Calculations on FeCo2Pd2(001) surface (space group C2/m) (10.4 Å film) with PBEsol yield an avg. NN distance rNN of 2.414 angstrom, a slab thickness between the outermost nuclei of 8.835 angstrom and a shortest interatomic distance of 2.333 angstrom.
With PBE+D3(BJ), we obtain for β-CuCl(11-20) surface (3.8 Å film) an ionisation energy of 4.01 eV.
With rev-vdW-DF2, we obtain for Fe3Co (space group P4/mmm) a D(E) averaged from about 0.4 eV below to about 0.4 eV above EF of 0.741 states/eV per atom, a DOS spin polarization near EF of -5.36 % and a largest local spin magnetic moment μ_spin of 2.529 μ_B.
Calculations on SnSiC2 (space group P3m1) with HSE06@PBE yield a computed widest gap in the density of states around EF of 2.079 eV and a computed HOMO-LUMO gap of 2.079 eV.
With AM05, we obtain for beta-TaNO a computed E_gap of 1.84 eV. In the lab, it shows a band gap of 2.5 eV.
With AM05, we obtain for CaV2As2 (space group P-3m1) (remark: doubtful: it includes the strain energy of another functional's geometry) an enthalpy of formation of -0.57 eV atom⁻¹.
Calculations on ordered PbSe0.5S0.5(110) surface (space group P4/mmm) (9.2 Å film) with PBE0@PBE yield an ionisation energy of 5.14 eV.
With PBEsol, we obtain for O substituting for N in wurtzite AlN (space group P63mc) (12.5% O) a lattice parameter a of 3.121 angstrom, a lattice constant c of 5.048 angstrom, a doped-site bond distance d_avg, averaged over the 4 nearest neighbours of 1.944 angstrom and a ΔV_atom/V_atom of 1.765 %.
Calculations on the (11-20) surface of In2PSb (space group R3m) (6.6 Å film) with PBEsol yield an ionisation energy of 4.87 eV.
Calculations on a neutral Sn-on-S antisite defect (site 3 of 3) in Hf2SnS6 (space group P-3m1) (36-atom cell, from the pure elements) with PET-OMat-S+D3(BJ) (machine-learned potential) yield a formation energy E_f of 3.79 eV.
With SevenNet-0 (machine-learned potential), we obtain for IrPtGe2(100) surface (space group Pmn2_1) (5.5 Å film) a γ_surf of 1.03 J/m2.
Calculations on ordered Cd0.5Zn0.5S0.5Se0.5(010) surface (space group Pmc2_1) (14.1 Å film) with LDA (remark: doubtful: it includes the strain energy of another functional's geometry) yield a γ_surf of 0.52 J/m2.
Calculations on a neutral missing O atom (2-fold site) in Y2Hf2O7 (space group C2/m) (33-atom cell, from the pure elements) with PBEsol (remark: doubtful) yield a formation energy E_f of 6.42 eV.
With LDA, we obtain for CaMnSi (space group P4/nmm) a net magnetization of 0.59 μ_B/atom.
With PET-OMat-S (machine-learned potential), we obtain for CrSi(001) surface (space group P2_13) (9.1 Å film) a γ_surf of 2.16 J/m2.
With LAK, we obtain for Zn substituting for Cu in half-Heusler MgCuSb (space group F-43m) (1 in 8) a D(E) averaged from about 0.4 eV below to about 0.4 eV above EF of 0.136 states/eV per atom.